DFT results

Calculations on the complex formed by Zr at the La position and F at the O position (ZrLa–FO) in A-La₂O₃ with PBE0 yield an association energy for F_O⁺ + Zr_La⁺ → (F_O–Zr_La)²⁺ (energy cost of separating the pair) of 0.05 eV and an association energy for F_O⁺ + Zr_La⁻ → (F_O–Zr_La)⁰ (energy cost of separating the pair) of 0.35 eV.
With HSE06, we obtain for antisite Sc on the Nb sublattice (ScNb) in ScNbO₄ (#30) a (0/+) thermodynamic transition level above the valence band edge of 0.88 eV, a (0/+) thermodynamic transition level below the conduction band edge of 4.04 eV, a (-/0) thermodynamic transition level above the valence band edge of 1.16 eV, a (-/0) thermodynamic transition level below the conduction band edge of 3.75 eV, a (2-/-) thermodynamic transition level above the valence band edge of 1.36 eV and a (2-/-) thermodynamic transition level below the conduction band edge of 3.56 eV.
With r²SCAN with HSE06 band edges, we obtain for Mg at the Y position (MgY) in YBS₃O₁₂ (#15) (in the growth that favours it most) (remark: further charges may be stable) a charge-state 0 formation energy (EF at the VB maximum) of 1.60 eV and a charge-state -1 formation energy (EF at the VB maximum) of 3.67 eV.
Calculations on Cu vacancy in Cu2MgSiSe4 (Pmn21) (in the growth that favours it most) with r²SCAN with HSE06 band edges yield a charge-state 0 formation energy (EF at the VB maximum) of 0.92 eV and a charge-state -1 formation energy (EF at the VB maximum) of 1.03 eV.
Calculations on La on Sc's site in La2ScAlO6 (P21/c) with r²SCAN with HSE06 band edges (remark: further charges may be stable) yield a zero-phonon line (ZPL) for electron capture at q = +1 of 5.11 eV, an E_rel (e⁻ capture at q = +1) of 1.36 eV, an average phonon energy ⟨ħω⟩ for electron trapping at a defect of charge +1 of 63 meV, a lower bound on the Huang–Rhys factor S for electron capture in charge state +1 of 21.4, a classical CC-diagram barrier to nonradiative electron trapping by a defect of charge +1 of 2.60 eV and a free-to-bound emission peak (radiative electron capture, initial q = +1) of 3.75 eV.
Calculations on Fe at the Mg position (FeMg) in Mg₃Se₂S (#9) (site 4a at 0.0 0.24 0.51) with r²SCAN+rVV10 with HSE06 band edges yield a (0/+) thermodynamic transition level above the valence band edge of 1.50 eV, a (0/+) thermodynamic transition level below the conduction band edge of 2.35 eV, a (-/0) thermodynamic transition level above the valence band edge of 3.62 eV and a (-/0) thermodynamic transition level below the conduction band edge of 0.23 eV.
With r²SCAN+rVV10, we obtain for the (010) surface of Rb₂PuCl₅ (#62) (outermost layer Rb, subsurface Cl, from the bulk band edges) a valence band maximum below the vacuum level of 4.45 eV.
With r2SCAN, we obtain for the (0001) surface of SmAuGe (#186) (outermost layer Au, subsurface Ge) a work function of 5.05 eV.
Calculations on the (001) surface of Cu2AuGaTe4 (I-42m) (ending in half a plane of Cu over 2 Te) with r²SCAN+rVV10 yield a direction-averaged surface stress (tensile positive) of 0.3 N/m.
Calculations on a Ga monovacancy (VGa) in α-Ga₂O₃ with r²SCAN with HSE06 band edges yield an unpaired-electron count n_unp at a net charge of -2 of 1 and an unpaired-electron count n_unp at a net charge of -3 of 0.00.
With HSE06, we obtain for the (-122) surface of KAlH₄P₄O₁₄ (#2) (outermost layer H (out of HPO), subsurface HO₂ (out of HPO₆), HPO, PO₄ (out of HPO₆), KAl, HPO₆, PO (out of HPO) and HPO, from the bulk band edges) an EA of 0.17 eV.
With r2SCAN, we obtain for the (101) surface of MgPd₄Au₃ (#139) (outermost layer Pd, subsurface Au and Pd and, on the other side, outermost layer Au, subsurface Pd and Mg) an average surface formation energy of 1.55 J m⁻² and an isotropic part of the mean tensile surface stress of 1.4 N/m.
With r²SCAN+rVV10, we obtain for the (111) surface of AgCr₂Te₄ (#227) (outermost layer Cr, subsurface Ag) a work function of 3.88 eV.
Calculations on Hf at the Tb position (HfTb) in α-Tb₂S₃ (site 4c at 0.01 0.25 0.19, in the growth that favours it most) with r²SCAN with HSE06 band edges yield a defect formation energy with EF halfway between the VBM and CBM of -0.68 eV.
With r²SCAN+rVV10 with HSE06 band edges, we obtain for a native Te interstitial (Teᵢ) in Cd₃ZnTe₄ (#121) an emission FWHM at room temperature for electron capture in charge state +1 of 0.23 eV.
Calculations on the (10-1) surface of CuSnF6 (P-1) (ending in half a plane of F over 2 F and CuSn, from the bulk band edges) with r2SCAN yield a valence band maximum below the vacuum level of 8.02 eV.
Calculations on Ta on Ge's site in GeTa2O6 (Cc) with HSE06 yield a (2+/3+) thermodynamic transition level above the valence band edge of 1.78 eV, a (2+/3+) thermodynamic transition level below the conduction band edge of 1.52 eV, a (0/2+) thermodynamic transition level above the valence band edge of 2.54 eV, a (0/2+) thermodynamic transition level below the conduction band edge of 0.76 eV, a (-/0) thermodynamic transition level above the valence band edge of 2.88 eV and a (-/0) thermodynamic transition level below the conduction band edge of 0.42 eV.
With r²SCAN with HSE06 band edges, we obtain for a native Mg interstitial (Mgᵢ) in rutile MgF₂ (#136) (remark: further charges may be stable) a full width at half maximum of the emission band at room temperature for hole capture at charge 0 of 0.88 eV.
With r²SCAN with HSE06 band edges, we obtain for beta-ZnP₂ (#14) a p-type Fermi-level pinning energy relative to the valence band maximum of -0.89 eV and an n-type doping limit (E_CBM − EF) of -0.46 eV.
With r2SCAN, we obtain for the (110) surface of Gd3Al5O12 (Ia-3d) (ending in half a plane of Al over O) a height of occupied surface states above the valence-band maximum (VBM) of 0.74 eV, a lowest empty surface level below the bottom of the conduction band of 0.27 eV and a direction-averaged surface stress (tensile positive) of -1.4 N/m.
With r2SCAN, we obtain for a random substitutional alloy of Nb₂Ga₀.₇₅Sn₀.₂₅C (#194) a heat of formation of -0.58 eV per atom.
Calculations on the (130) surface of Sc₃CuO (#63) (outermost layer Cu, subsurface Sc) with r2SCAN yield a perpendicular relaxation of the outermost copper atoms away from the slab's central plane of -0.24 Å.
With r²SCAN with HSE06 band edges, we obtain for Tm at the Sr position (TmSr) in Sr₃Sc₂O₆ (#139) (site 2a at 0 0 0) (remark: 4f levels left out) a (0/+) thermodynamic transition level above the valence band edge of 4.01 eV and a (0/+) thermodynamic transition level below the conduction band edge of 0.03 eV.
Calculations on the (10-11) surface of ScZrAu2Ga2 (P-6m2) (ending in half a plane of Au over Ga and, on the other side, ending in half a plane of Au over Zr) with r2SCAN yield an average surface formation energy of 1.60 J m⁻² and an isotropic part of the mean tensile surface stress of 0.5 N/m.
Calculations on N on O's site in Ca5ZnO6 (C2/m) (site 8j at 0.24 0.34 0.75) with HSE06 (remark: further charges may be stable) yield a (0/3+) thermodynamic transition level above the valence band edge of 1.64 eV, a (0/3+) thermodynamic transition level below the conduction band edge of 3.51 eV, a (-/0) thermodynamic transition level above the valence band edge of 2.19 eV and a (-/0) thermodynamic transition level below the conduction band edge of 2.95 eV.
With r²SCAN with HSE06 band edges, we obtain for Li on Ca's site in clinopyroxene CaZnGe2O6 (C2/c) (in the growth that favours it most) (remark: further charges may be stable) a charge-state 0 formation energy (EF at the VB maximum) of 2.22 eV and a charge-state -1 formation energy (EF at the VB maximum) of 3.21 eV.
Calculations on the (101) surface of CdBeTe₂ (#122) (outermost layer a half layer of Te, subsurface Cd) with r²SCAN+rVV10 yield a perpendicular relaxation of the outermost tellurium atoms away from the slab's central plane of 0.13 Å.
With r²SCAN+rVV10 with HSE06 band edges, we obtain for P on S's site in YAuS2 (R-3m) (in the growth that favours it most) a charge-state +1 formation energy (EF at the VB maximum) of 2.96 eV, a charge-state 0 formation energy (EF at the VB maximum) of 3.38 eV and a charge-state -1 formation energy (EF at the VB maximum) of 4.34 eV.
Calculations on a neutral La monovacancy (VLa) in La₂NiBi (#62) (site 4c at 0.28 0.25 0.95, La-rich) with r²SCAN+rVV10 yield a ΔEf of 2.78 eV.
With CCSD(T) embedded in RPA+, we obtain for Pt migration by the interstitial mechanism in GaN (wurtzite, charge 0) (remark: this method missed its lab check) an energy barrier for diffusion within the (0 0 1) plane of 1.12 eV.
With HSE06, we obtain for N at the O position (NO) in SrAu₂O₄ (#88) a (-/0) thermodynamic transition level above the valence band edge of 2.56 eV and a (-/0) thermodynamic transition level below the conduction band edge of 0.70 eV.
Calculations on N at the S position (NS) in YPSe₃S (#2) with r²SCAN+rVV10 with HSE06 band edges yield a (-/0) thermodynamic transition level above the valence band edge of 0.94 eV and a (-/0) thermodynamic transition level below the conduction band edge of 1.21 eV.